Simulation summary

* CsRb3Mg2Pb2 (Pm): r²SCAN mean phonon frequency 81 1/cm, Debye characteristic temperature from the first moment of the phonon spectrum 155 K, max. phononic bandgap width 88 1/cm, phonon zero-point energy EZP 15.0 meV per atom, constant-volume specific heat (Cv, 298 K) 0.229 kJ/(kg K)
* hafnium tetrafluoride (P2₁/c, no. 14): r²SCAN Hf-projected mean phonon frequency 179 1/cm, F-projected mean phonon frequency 335 1/cm
* mercury peroxide (C2/m, no. 12): r2SCAN+rVV10 Hg-projected mean phonon frequency 91 1/cm, O-projected mean phonon frequency 394 1/cm
* ScGa₂MoO₆ (C2/c, no. 15): r2SCAN+U Sc-projected mean phonon frequency 284 1/cm, Ga-projected mean phonon frequency 251 1/cm, Mo-projected mean phonon frequency 224 1/cm, O-projected mean phonon frequency 467 1/cm
* Ca₂V₂O₇(O₂) (C2/c, no. 15): r²SCAN Ca-projected mean phonon frequency 207 1/cm, V-projected mean phonon frequency 420 1/cm, O-projected mean phonon frequency 407 1/cm
* cobalt metastannate (R3c, no. 161): r2SCAN+U Co-projected mean phonon frequency 210 1/cm, Sn-projected mean phonon frequency 209 1/cm, O-projected mean phonon frequency 444 1/cm
* La₂ScAlO₆ (P2₁/c, no. 14): r²SCAN La-projected mean phonon frequency 129 1/cm, Sc-projected mean phonon frequency 320 1/cm, Al-projected mean phonon frequency 410 1/cm, O-projected mean phonon frequency 407 1/cm
* chromium tetraphosphide (C2/c, no. 15): r²SCAN Cr-projected mean phonon frequency 265 1/cm, P-projected mean phonon frequency 335 1/cm
* AgPdInO₄ (Imma, no. 74): r²SCAN Ag-projected mean phonon frequency 92 1/cm, Pd-projected mean phonon frequency 257 1/cm, In-projected mean phonon frequency 166 1/cm, O-projected mean phonon frequency 444 1/cm
* Li₄SrP₂ (R3̄m, no. 166): r²SCAN Li-projected mean phonon frequency 340 1/cm, Sr-projected mean phonon frequency 108 1/cm, P-projected mean phonon frequency 214 1/cm
* SrEr₂O₄ (Pnma, no. 62): r²SCAN Sr-projected mean phonon frequency 144 1/cm, Er-projected mean phonon frequency 144 1/cm, O-projected mean phonon frequency 387 1/cm
* Ba₂Ta₁₅O₃₂ (R3̄, no. 148): r²SCAN mean phonon frequency 348 1/cm, Debye characteristic temperature from the first moment of the phonon spectrum 668 K, max. phononic bandgap width 82 1/cm, phonon zero-point energy EZP 64.8 meV per atom, constant-volume specific heat (Cv, 298 K) 0.269 kJ/(kg K)